Calculated properties

Task: estimate the transition-state theory on r²SCAN+rVV10 result for Mo(C6H6)2 adsorbed on a full inhibitor layer of acetic acid (bound by AcOH + NH2* → C2H3O2* + NH3; 4.3 per nm²) on amorphous Si3N4 surface with 4.3 NH2 nm⁻² and 4.3 NH nm⁻² (1.16 nm² periodic slab model) (remark: not checked against measurements; a structure isn't fully relaxed; one patch of a glass that a learned potential made; the slab has a lower form; with estimated vibrations).
Answer: Arrhenius E_a for molecular desorption at 250 °C 0.63 eV, base-10 logarithm of the Arrhenius A factor for non-dissociative desorption in s⁻¹ at 250 °C 16.4, log10[k_des,mol (s⁻¹)] at 150 °C 8.9, log10[k_des,mol (s⁻¹)] at 250 °C 10.4 and log10[k_des,mol (s⁻¹)] at 350 °C 11.3

Task: estimate the PBEsol on HSE06 geometries result for a C interstitial in zinc-blende GaAs [F-43m] (charge 0, spin 1, about Cs symmetry, nucleus: Ga with 4 As at 2.41 to 2.44 Å, 3.52 Å from the atom with the most spin, mean of 2 alike) (remark: the isotropic part lacks core polarization).
Answer: Fermi contact term for ⁶⁹Ga 76.1 MHz and ⁶⁹Ga anisotropic hyperfine parameter b (A∥ = a + 2b) 6.40 MHz

Q: What does DFT-r2SCAN give for an O vacancy holding two H (charge +2) in a-In–Ga–Zn–O with cation ratio In:Ga:Zn = 1:2:1 (remark: not checked against measurements; a learned potential made the glass; without the cell's charged background, about 0.2 eV higher per unit of positive charge; with the core hole its sign may differ; some sites include a lasting rearrangement of the glass)?
A: The mean of 4 per-site averages of the initial-state O 1s XPS binding energy shift for non-hydroxyl oxygen within 4 Å of the defect, with respect to the same atoms in its absence is 0.17 eV, the initial-state O 1s binding energy shift (averaged over non-hydroxyl O within 4 Å of the defect, relative to the same atoms in the defect-free structure, minimum of 4 sites) is 0.07 eV and the initial-state ΔE_B(O 1s) (mean for non-hydroxyl O within 4 Å of the defect, referenced to the same atoms in the defect-free cell, highest of 4 sites) is 0.36 eV.

Q: What does harmonic transition-state theory on RPBE//rev-vdW-DF2 give for the reaction TiI4* + AlH3* → AlH3I* + TiI3* on Al-terminated γ-TiAl(110) (remark: a bond is so stretched that an adsorbate may be little more than its pieces; may include the slab's own magnetism; only an estimate, as no saddle converged; further bonds break past the saddle)?
A: The log10(k_rev/s⁻¹) at 300 °C, per site at unit coverages is -1.8.

Task: estimate the harmonic transition-state theory on rev-vdW-DF2 result for CH3C(C)CCH2* → CH3C(C)CCH* + H* on Ru(0001) (remark: this method missed its lab check on barriers).
Answer: log10 of the forward rate constant in s⁻¹ at 200 °C 10.3, log10 of the forward rate constant in s⁻¹ at 300 °C 10.9, log10 of the forward rate constant in s⁻¹ at 400 °C 11.2 and log10(k_rev/s⁻¹) at 300 °C, per site at unit coverages 6.9

Q: What does transition-state theory on r²SCAN+rVV10 give for the reaction C2H5S* → C2H5* + S* at a full inhibitor layer of ethanethiol (bound by EtSH → C2H5S* + ½ H2; 5.9 per nm²) on clean molybdenum (110) surface (1.54 nm² periodic slab model) (remark: this method missed its lab check on layers' densities and losses)?
A: The Arrhenius activation energy for the forward reaction (250 °C) is 0.57 eV, the log10 of the forward Arrhenius prefactor in s⁻¹ at 250 °C is 13.3, the log10 of the first-order rate constant of the forward reaction in s⁻¹ at 250 °C is 7.8 and the log10 of the forward turnover frequency in s⁻¹ at 250 °C, neglecting the reverse reaction is 7.8.

Q: What does r²SCAN+rVV10 give for HfO2 (Pca2₁) doped with Ce at 6.25% of the cation sublattice ((001) epitaxial film, biaxial strain of -1%, alloy modelled by one Hf30Ce2O64 SQS, spatially uniform switching via a tetragonal structure) (remark: not checked against measurements)?
A: The ΔE_sw (switching barrier) is 74.4 meV per formula unit, the end-point energy difference of the switching path (final minus initial) at fixed dopant arrangement is 3.3 meV per formula unit and the P_s along c (ΔP/2) is 54.6 μC cm⁻².

Task: estimate the scalar-relativistic LDA result for an isolated system of two neutral vanadium atoms (lowest-energy electronic solution found, head-on encounter, energy as E_CM) (remark: not checked against measurements).
Answer: distance of closest approach r_0 at E = 1000 eV 0.4986 angstrom and distance of closest approach r_0 at E = 3000 eV 0.3339 angstrom